Relaxed structures from a DFT study of the aqueous equilibrium [Mg(C3H3O4)(H2O)4]⁺ ⇌ [Mg(C3H2O4)(H2O)4] + H⁺; ligand, in any protonation state: malonate

They can include metastable forms and fragments. Learned potentials proposed many of the starting structures.

A dissolved species (3 C, 13 H, 1 Mg and 9 O atoms, charge +1, singlet), relaxed in B3LYP-D4 in a continuum of water:
26
pbc="F F F"
Mg -0.026 -0.399 1.296
O 1.105 1.276 -4.232
C 0.626 0.821 -3.078
O 0.798 -0.332 -2.713
C -0.131 1.881 -2.315
C -0.771 1.308 -1.058
O -0.004 1.126 -0.062
O -1.99 1.01 -1.086
H -0.883 2.317 -2.988
H 0.589 2.674 -2.055
O -0.345 0.963 2.864
O -2.09 -0.637 0.993
O 2.021 -0.179 1.689
O -0.112 -1.978 2.662
O 0.516 -1.674 -0.28
H 0.033 -2.501 -0.423
H 2.651 -0.836 1.353
H -0.753 1.814 2.641
H 0.666 -2.546 2.779
H -2.438 -1.51 0.759
H 0.574 -1.235 -1.159
H -0.876 -2.576 2.661
H -2.261 -0.047 0.204
H 2.321 0.04 2.585
H -0.808 0.655 3.659
H 1.59 0.566 -4.695

A dissolved species (3 C, 11 H, 1 Mg and 8 O atoms, charge +1, singlet), relaxed in B3LYP-D4 in a continuum of water:
23
pbc="F F F"
Mg 0.422 0.648 0.186
O 0.32 -1.036 -1.054
C -0.53 -1.923 -1.023
O -0.408 -3.017 -1.752
C -1.788 -1.876 -0.208
C -1.649 -1.307 1.217
O -2.348 -1.823 2.107
O -0.864 -0.32 1.393
H -2.262 -2.863 -0.184
H -2.471 -1.193 -0.747
O -1.165 1.556 -0.838
O 0.576 2.34 1.396
O 1.729 1.454 -1.221
O 2.043 -0.203 1.209
H 0.411 -2.978 -2.285
H -1.023 2.349 -1.377
H -1.999 1.705 -0.365
H 0.242 3.199 1.092
H 1.395 2.53 1.88
H 2.236 0.863 -1.8
H 2.34 2.165 -0.97
H 1.895 -0.523 2.113
H 2.9 0.252 1.231

A dissolved species (3 C, 13 H, 1 Mg and 9 O atoms, charge +1, singlet), relaxed in B3LYP-D4 in a continuum of water:
26
pbc="F F F"
Mg 0.018 -1.054 0.82
O 0.945 3.743 -2.477
C 0.508 2.751 -1.708
O 0.575 2.793 -0.489
C -0.064 1.612 -2.519
C -0.676 0.545 -1.62
O 0.133 -0.259 -1.062
O -1.919 0.548 -1.445
H 0.759 1.189 -3.115
H -0.807 2.027 -3.215
O 0.257 0.897 1.542
O -2.073 -0.859 0.798
O 2.1 -1.258 0.942
O -0.168 -1.842 2.749
O -0.014 -3.002 0.04
H -0.372 -3.128 -0.853
H 2.501 -2.138 1.008
H 0.33 1.595 0.853
H 0.581 -1.782 3.363
H -2.609 -1.666 0.767
H -0.384 -3.722 0.575
H -0.955 -1.621 3.272
H -2.234 -0.381 -0.065
H 2.604 -0.691 1.546
H -0.347 1.243 2.216
H 1.31 4.46 -1.922

A dissolved species with 12 outer waters (3 C, 37 H, 1 Mg and 21 O atoms, charge +1, singlet), relaxed in B3LYP-D4 in a continuum of water:
62
pbc="F F F"
Mg -1.096 0.088 0.833
O 0.713 1.561 -4.221
C -0.212 1.121 -3.407
O -0.348 -0.07 -3.119
C -1.13 2.2 -2.877
C -1.773 1.774 -1.563
O -0.971 1.575 -0.587
O -3.01 1.609 -1.504
H -1.897 2.387 -3.643
H -0.555 3.126 -2.737
O -0.724 1.431 2.391
O -3.171 0.442 0.9
O 0.936 -0.475 0.85
O -1.461 -1.552 2.159
O -1.291 -1.3 -0.803
H -0.619 -2.017 -0.714
H 1.061 -1.413 0.583
H 0.106 1.974 2.293
H -0.908 -2.327 1.973
H -3.731 -0.348 1.054
H -1.067 -0.868 -1.658
H -2.397 -1.871 2.095
H -3.376 0.825 0.008
H 1.431 -0.348 1.7
H -0.605 0.952 3.241
H 1.314 0.817 -4.583
O 1.653 2.683 2.163
H 2.1 1.858 2.436
H 1.714 2.715 1.175
O 2.311 -0.279 -5.14
H 3.193 0.088 -5.31
H 2.415 -0.866 -4.355
O -0.269 -0.394 4.405
H -0.787 -0.99 3.822
H -0.638 -0.484 5.296
O -4.05 -2.083 1.571
H -4.799 -2.476 2.043
H -4.029 -2.487 0.665
O 1.979 -1.595 -2.714
H 1.107 -1.178 -2.884
H 2.433 -0.926 -2.142
O 2.871 0.347 -1.004
H 2.222 0.078 -0.316
H 3.752 0.303 -0.564
O 5.354 0.28 0.209
H 5.451 0.99 0.863
H 5.522 -0.535 0.709
O 1.531 2.763 -0.584
H 2.121 2.024 -0.849
H 0.631 2.363 -0.628
O 0.926 -2.866 -0.501
H 1.067 -3.816 -0.374
H 1.396 -2.61 -1.331
O -3.257 2.658 2.67
H -2.298 2.473 2.727
H -3.536 1.937 2.071
O 2.183 0.048 3.193
H 1.433 -0.15 3.798
H 2.92 -0.508 3.484
O -3.645 -2.751 -1.01
H -3.404 -3.66 -1.244
H -2.796 -2.249 -1.015

A dissolved species with 12 outer waters (3 C, 35 H, 1 Mg and 20 O atoms, charge +1, singlet), relaxed in B3LYP-D4 in a continuum of water:
59
pbc="F F F"
Mg -0.276 0.445 -0.115
O -0.415 -1.181 -1.404
C -1.192 -2.138 -1.404
O -1.133 -3.074 -2.314
C -2.313 -2.315 -0.416
C -2.097 -1.758 0.991
O -2.611 -2.388 1.943
O -1.458 -0.669 1.13
H -2.607 -3.369 -0.369
H -3.172 -1.76 -0.839
O -2 1.264 -0.972
O -0.116 2.133 1.121
O 0.976 1.29 -1.58
O 1.436 -0.344 0.849
H -0.415 -2.868 -3.021
H -1.828 1.98 -1.618
H -2.68 1.613 -0.341
H -0.367 2.997 0.696
H 0.779 2.263 1.502
H 1.442 0.618 -2.137
H 1.682 1.916 -1.264
H 1.237 -0.942 1.615
H 2.006 -0.895 0.259
O -2.119 1.281 2.933
H -1.983 0.428 2.458
H -1.379 1.804 2.564
O 2.718 -2.192 -0.713
H 2.078 -2.858 -0.348
H 3.602 -2.501 -0.465
O -3.812 2.09 0.889
H -3.293 1.871 1.702
H -3.942 3.049 0.923
O 0.955 -2.149 2.819
H 0.162 -1.993 3.398
H 1.692 -2.342 3.418
O 0.802 -3.678 0.501
H 0.809 -3.233 1.38
H 0.941 -4.618 0.69
O 0.645 -2.601 -4.125
H 0.23 -2.252 -4.929
H 1.236 -1.877 -3.794
O -0.768 3.156 -2.587
H -0.755 3.424 -3.517
H -0.036 2.506 -2.463
O 2.822 3.046 -0.669
H 2.901 2.732 0.262
H 3.702 2.922 -1.055
O -0.761 4.435 -0.141
H -0.807 4.119 -1.073
H -1.661 4.726 0.072
O -1.324 -1.737 4.237
H -1.893 -1.924 3.443
H -1.418 -0.783 4.385
O 2.56 1.936 1.812
H 2.339 1.006 1.563
H 3.045 1.9 2.649
O 2.25 -0.724 -2.951
H 3.078 -0.503 -3.404
H 2.507 -1.283 -2.174
